Task: estimate the DFT (r2SCAN) result for an O_3≡Si• defect near the SiO2/Si(001) interface (model 3) (3.6 Å into the amorphous SiO2 from interface 2, total charge 0, reaction: Si-H + NH3 → Si-NH2 + H2) (remark: one path at one site in one model; the products have a lower arrangement; not checked against measurements).
Answer: final-state energy relative to the isolated neutral passivated site and gas-phase NH3 -0.29 eV